At the r2SCAN-D4//PBE0-D3(BJ) level, the gas-phase reaction PH2(OMe) → PH3 + HCHO (remark: not checked against measurements) shows a one-step enthalpy of the transition state relative to the reactants at 298 K of 285.0 kJ/mol.
At the r2SCAN-D4//PBE0-D3(BJ) level, the gas-phase reaction Pb(NEt2)2 → PbH(NEt2) + EtN=CHMe (remark: not checked against measurements) shows a one-step enthalpy of the transition state relative to the reactants at 298 K of 99.3 kJ/mol.